r²SCAN run on PuRu3B2 (P6/mmm) finished: spectral width of the indefinite-permittivity range = 0.00 eV, mean ε2 over 800–2500 nm (interband only, no Drude term) = 39
r²SCAN run on Mg3Rh2Cd3 (P-62m) finished: spectral width of the indefinite-permittivity range = 0.00 eV, mean ε2 over 800–2500 nm (interband only, no Drude term) = 34
r²SCAN run on Ca5ScIn6 (Immm) finished: spectral width of the indefinite-permittivity range = 0.00 eV, mean ε2 over 800–2500 nm (interband only, no Drude term) = 32
r²SCAN run on YRu3Si2 (P6/mmm) finished: spectral width of the indefinite-permittivity range = 0.00 eV, mean ε2 over 800–2500 nm (interband only, no Drude term) = 38
r²SCAN run on Pd12Sn3Sb (P4/mmm) finished: spectral width of the indefinite-permittivity range = 0.00 eV, mean ε2 over 800–2500 nm (interband only, no Drude term) = 44
r²SCAN run on La2PdN (Cmcm) finished: spectral width of the indefinite-permittivity range = 0.00 eV, mean ε2 over 800–2500 nm (interband only, no Drude term) = 18
r²SCAN run on Mg13Rh (C2/m) finished: spectral width of the indefinite-permittivity range = 0.00 eV, mean ε2 over 800–2500 nm (interband only, no Drude term) = 68
r²SCAN run on La4Ru2In5 (P2/m) finished: spectral width of the indefinite-permittivity range = 0.00 eV, mean ε2 over 800–2500 nm (interband only, no Drude term) = 46